Simulation summary

formula & symmetry & system & method & remark & result \\
\hline
NiCuAl$_2$ & P4/mmm & (110) surface, 6.1 Å film & HSE06 & - & density of states within about 0.2 eV of the Fermi level 0.272 states/eV per atom \\
WRhPt & I4mm & (110) surface, 11.7 Å film & r²SCAN & - & density of states within about 0.2 eV of the Fermi level 0.860 states/eV per atom \\
Co$_3$Cu & R$\bar{3}$m & (11$\bar{2}$0) surface, 3.7 Å film & PBEsol & - & density of states within about 0.2 eV of the Fermi level 1.167 states/eV per atom; largest spin moment on one atom 1.887 μB \\
Ta$_2$NbCN$_2$ & P3m1 & (11$\bar{2}$0) surface, 4.4 Å film & HSE06 & - & density of states within about 0.2 eV of the Fermi level 0.613 states/eV per atom \\
Ru$_4$Rh$_5$ & I4/mmm & - & r²SCAN-L & - & density of states within about 0.2 eV of the Fermi level 0.961 states/eV per atom \\
Ti5CuAl4 & P4/mmm & (101) surface, 5.5 Å film & HSE06 & - & density of states within about 0.2 eV of the Fermi level 0.743 states/eV per atom \\
L12 PdCu$_3$ & - & (311) surface, 5.5 Å film & r²SCAN+SOC & doubtful & density of states within about 0.2 eV of the Fermi level 0.306 states/eV per atom \\
Zr$_2$GaC & R3m & (11$\bar{2}$0) surface, 8.2 Å film & PBEsol & - & density of states within about 0.2 eV of the Fermi level 0.590 states/eV per atom \\